rev-vdW-DF2 predicts that Sn4P3 (R-3m) (+1.5% uniaxial strain along [11-20], other dimensions held) has a density of states within about 0.2 eV of the Fermi energy of 0.322 states/eV per atom, an energy difference ΔE with respect to the unstrained lattice of 1.826 meV atom⁻¹ and a uniaxial stress (tension positive) of 1.479 GPa. rev-vdW-DF2 predicts that Pt2Ga (P-62m) has a density of states within about 0.2 eV of the Fermi energy of 0.509 states/eV per atom. DFT (PBE) gives trigonal CoPdNi (P3m1, No. 156) (-1% (11-20) biaxial strain) a density of states within about 0.2 eV of the Fermi energy of 1.261 states/eV per atom, an avg. Fermi velocity vF of 2.916 10⁵ m/s, a spin polarization near EF of -73.22 %, a largest on-site spin moment of 1.856 μ_B, an energy difference ΔE with respect to the unstrained lattice of 2.823 meV atom⁻¹ and a mean in-plane stress σ∥ (positive = tensile) of -3.469 GPa. PBE+D3(BJ) predicts that InAs (Pmmn) has a density of states within about 0.2 eV of the Fermi energy of 0.359 states/eV per atom. PW91 gives a 2D form of ZrSeTe (in-plane strain: +1%, biaxial) (remark: doubtful) a density of states within about 0.2 eV of the Fermi energy of 0.171 states/eV per atom. r2SCAN meta-GGA predicts that CsCl-type CaTl (Pm-3m, No. 221) (applied [001]–[110] shear of +1.12%) has a density of states within about 0.2 eV of the Fermi energy of 0.451 states/eV per atom, an avg. Fermi velocity vF of 10.01 10⁵ m/s, an energy difference ΔE with respect to the unstrained lattice of 0.365 meV atom⁻¹ and a shear stress of 0.363 GPa. r2SCAN meta-GGA gives monoclinic PbSi3 (C2/m, No. 12) (remark: doubtful) a density of states within about 0.2 eV of the Fermi energy of 0.032 states/eV per atom. DFT (PBEsol) gives Ni2CuSn (Ama2) a density of states within about 0.2 eV of the Fermi energy of 0.582 states/eV per atom.